Crystal; Symmetry; Case; Functional; Remark; Result
tetragonal AsMg₂PPt₅; P4mm; -; HSE03; -; D(E) averaged from about 0.4 eV below to about 0.4 eV above E_F 0.227 states/eV per atom
monoclinic NbO₄V; C2/m; -; vdW-DF; -; "D(E) averaged from about 0.4 eV below to about 0.4 eV above E_F 0.434 states/eV per atom; spin polarization P close to the Fermi level 99.15 %; maximum local spin moment 1.767 μB"
trigonal CuNi₃Ti₂; P3̄m1; -; r²SCAN; -; average volume per atom 12.4 Å^3/atom
Nb3AlC2N2; P3m1; neutral Nb vacancy (next to 4 C), 32-atom cell, from the pure elements; PBEsol; -; defect formation enthalpy ΔH_f 3.81 eV
NbCl3Br; C2/m; -; DD-RSH-CAM; -; "calculated maximum bandgap in the neighbourhood of the Fermi energy 2.910 eV; calculated ε(lowest unoccupied) − ε(highest occupied) 2.910 eV"
Ba2BiTaO6; R-3; Mo substituting for Bi, 1 in 4; r²SCAN; -; "cell length a 6.015 Å; unit-cell parameter c 14.62 Å; average bond length at the dopant site (6 nearest neighbors) 2.187 Å; relative variation of the volume per atom -3.202 %"
rhombohedral ordered Ba₀.₅Ca₀.₅Te; R3̄m; -; PBEsol; -; average volume per atom 36.3 Å^3/atom
tetragonal Ag₃Y₄Zn; P4/mmm; point defect Au_Zn, 1 in 4; HSE06; -; D(E) averaged from about 0.4 eV below to about 0.4 eV above E_F 0.555 states/eV per atom
monoclinic O₆SnTa₂; C2/m; (110) face, 10.6 Å film; HISS+SOC; doubtful: it includes the strain energy of another functional's geometry; surface energy σ 0.56 J/m2
cubic CoH₆Rb₃; Fm3̄m; (110) face, 8.9 Å film; PBEsol; -; ionisation energy 2.63 eV
orthorhombic Cr₃MnRuV₃; Pmmm; -; HSE06; doubtful: a missing or small moment may come from starting with too little spin, or none; formation energy from the elements 0.38 eV atom⁻¹
tetragonal CaCoRuSi₂; I4̄m2; -; r2SCAN-L; -; D(E) averaged from about 0.4 eV below to about 0.4 eV above E_F 0.492 states/eV per atom
tetragonal BiCaPd₆; P4/mmm; point defect Sc_Ca, 1 in 4; PBEsol; -; substitution energy -1.53 eV
In3Ga2AlN3As3; Cm; -; r²SCAN; -; "average distance between each Ga atom and its closest neighbour 1.951 Å; average distance between each In atom and its closest neighbour 2.282 Å"
Ca5As4P4; C2/m; (010) surface, 6.0 Å film; HSE06; -; calculated minimum vertical band gap 1.781 eV
monoclinic CoRh; P2/m; (001) face, 18.9 Å film; LDA; doubtful: it includes the strain energy of another functional's geometry; surface energy σ 2.77 J/m2
monoclinic ZrO2; P21/c; (110) surface, 10.9 Å film; optPBE-vdW; -; ionisation energy 6.13 eV
K2NiF4-type Ca2SiO4; I4/mmm; Bi substituting for Ca, 1 in 18; r2SCAN0; doubtful: the cell isn't fully relaxed; "calculated maximum bandgap in the neighbourhood of the Fermi energy 4.891 eV; calculated ε(lowest unoccupied) − ε(highest occupied) 0.000 eV; total magnetic moment per cell 1 μB; maximum local spin moment 0.175 μB"
monoclinic ordered In₀.₄Al₀.₆P₀.₆As₀.₄; Cm; -; r2SCAN+D3(BJ)-ATM; -; formation energy from the elements -0.55 eV atom⁻¹
monoclinic S₆TiZr₂; C2/m; -; LDA; doubtful: it includes the strain energy of another functional's geometry; formation energy from the elements -1.59 eV atom⁻¹
Ta2Mo3S5Se5; Cm; sheet, 2 layers; HISS; -; calculated bandgap energy 0.00 eV
tetragonal AlAuNb; I4mm; (100) face, 8.9 Å film; WC; -; work function φ 4.01 eV
NbWS2Se2; Cm; neutral S vacancy (site 4 of 4), 24-atom cell, from the pure elements; PET-MAD-S 1.6 (machine-learned potential); doubtful: it includes the strain energy of another functional's geometry; defect formation enthalpy ΔH_f 3.85 eV
monoclinic ClH₂O₂Tb; P2₁/m; (010) face, 5.4 Å film; HSE03; not the ground state; maximum local spin moment 5.888 μB